Simulation summary

Compound; System; Theory; Largest harmonic vibrational wave number ν̃ [cm^-1]
aqueous [ZrF7]³⁻; capped octahedral, singlet; B3LYP-D4/C-PCM with no outer waters; 493
aqueous [Fe(H2O)6]²⁺; octahedral, quintet; B3LYP-D4/C-PCM with no outer waters; 3833
[Co(C2H3N3)(H2O)5]2+ cation in aqueous media; "octahedral, quartet, ligand bound by 1 ring N, protonated at ring N; ligand, in any protonation state: 1,2,4-triazole"; B3LYP-D4/C-PCM with no outer waters; 3827
uncharged aqueous species [Ni(SO4)(H2O)5]; "octahedral, triplet, ligand bound by 1 sulfuryl O; ligand, in any protonation state: sulfate"; B3LYP-D4/C-PCM with no outer waters; 3825
aqueous [Fe(C6H4O2)2(H2O)2]⁻; "distorted octahedral, sextet, ligand bound by 4 phenolic O; ligand, in any protonation state: catecholate"; B3LYP-D4/C-PCM with no outer waters; 3828
aqueous [Zn(C5H8NO2)(H2O)4]⁺; "octahedral, singlet, ligand bound by 1 amine N and 1 carboxyl O; ligand, in any protonation state: L-prolinate"; B3LYP-D4/C-PCM with no outer waters; 3831
[Al(C6H4O2)2(H2O)2]- in aqueous media; "octahedral, singlet, ligand bound by 4 phenolic O; ligand, in any protonation state: catecholate"; B3LYP-D4/C-PCM with no outer waters; 3819
aqueous [Co(C3H2O4)2(H2O)2]²⁻; "octahedral, quartet, ligand bound by 4 carboxyl O; ligand, in any protonation state: malonate"; B3LYP-D4/C-PCM with no outer waters; 3833
[Ru(C3H4N2)2(H2O)4]³⁺(aq); "octahedral, doublet, ligand bound by 2 ring N, protonated at ring N ×2; ligand, in any protonation state: imidazole"; B3LYP-D4/C-PCM with no outer waters; 3793
[Hg(NH3)5]2+ cation in aqueous media; trigonal-bipyramidal geometry, singlet state; B3LYP-D4/C-PCM with no outer waters; 3585
uncharged aqueous species [B(H2PO4)(OH)2]; "trigonal planar, singlet, ligand bound by 1 phosphoryl O, protonated at phosphoryl O ×2; ligand, in any protonation state: phosphate"; B3LYP-D4/C-PCM with no outer waters; 3805
aqueous [RuO2(H2O)4]²⁺; octahedral, triplet; B3LYP-D4/C-PCM with no outer waters; 3785
[Ce(H3SiO4)(H2O)7]³⁺(aq); "square antiprismatic, singlet, ligand bound by 1 O, protonated at O ×3; ligand, in any protonation state: silicate"; B3LYP-D4/C-PCM with no outer waters; 3816
[Cu(NO3)(H2O)5]+ (solvent: water); "octahedral, doublet, ligand bound by 1 O; ligand, in any protonation state: nitrate"; B3LYP-D4/C-PCM with no outer waters; 3843
[NbOCl2(OH)3]²⁻(aq); geometry: distorted octahedral, multiplicity: 1; B3LYP-D4/C-PCM with no outer waters; 3782
aqueous [Hg(C3H4N2)(H2O)5]²⁺; "distorted octahedral, singlet, ligand bound by 1 ring N, protonated at ring N; ligand, in any protonation state: pyrazole"; B3LYP-D4/C-PCM with no outer waters; 3843